Calculated properties

Compound; Space group; System; Theory; Remark; Result
As2S3; Pnma; -; LDA (VWN); doubtful; orientationally averaged effective hole mass (harmonic average) 0.787 mₑ
Nb3VS10; Pm, #6; -; TASK; -; orientationally averaged effective hole mass (harmonic average) 1.395 mₑ
C32H22CuN8O4S4; P1, #1; at 2 GPa; rVV10; doubtful: the gap is so narrow that the bands may be inverted; orientationally averaged effective hole mass (harmonic average) 2.093 mₑ
In4Ga3AlSb8; P-4m2; -; TASK; -; "orientationally averaged effective hole mass (harmonic average) 0.080 mₑ; median of the optical transition energies 3.860 eV"
lithium niobite (LiNbO2); -; -1.2% uniaxial strain along [11-20]; TASK; -; orientationally averaged effective hole mass (harmonic average) 0.655 mₑ
CTe2; R-3m, #166; -; OFR2; -; orientationally averaged effective hole mass (harmonic average) 0.594 mₑ
Zn3Y2O6; R3m, #160; -; r²SCAN; doubtful; orientationally averaged effective hole mass (harmonic average) 1.960 mₑ
C16H10ZnN4S4; C2; -; LDA; -; orientationally averaged effective hole mass (harmonic average) 4.278 mₑ
CaMgPH; R-3m, #166; -; HLE17; -; orientationally averaged effective hole mass (harmonic average) 0.581 mₑ
BaNiO2; Cmcm, #63; +2.4% biaxial strain in the (100) plane, other dimensions held; r²SCAN; doubtful; orientationally averaged effective hole mass (harmonic average) 1.528 mₑ
Bi6TeO12; R-3; -; MS2; -; orientationally averaged effective hole mass (harmonic average) 1.272 mₑ
C6H10S2; P21/c, #14; +1.5% biaxial strain in the (001) plane; r²SCAN+rVV10; -; orientationally averaged effective hole mass (harmonic average) 1.612 mₑ